First-principles data

crystal; system; method; remark; activation barrier (from the adsorbed state) [eV]; reverse barrier (from the adsorbed products) [eV]; overall barrier (largest rise from any state to a later one, desorption included) [eV]
a-SiO2 with 4.1 F/nm²; "etch step (*O)SiF3 + Cl(g) → *O• + SiClF3(g) (Cl• breaking the last Si-O back bond, from the Si side; once the site has reacted with 2 HF), at a site where one Si atom starts bonded to F at 1.56, F at 1.57, F at 1.57, O at 1.60 Å, 1.45 nm² cell"; HSE06-D3(BJ)//r2SCAN+rVV10 with a ωB97M-V cluster correction; "r2SCAN+rVV10 missed its lab check on barriers; one patch of a glass that a learned potential made; one site of one small amorphous model; semilocal DFT tends to lower or remove radicals' barriers; the surface is metastable, as it has a lower form"; 1.64; 0.37; 1.82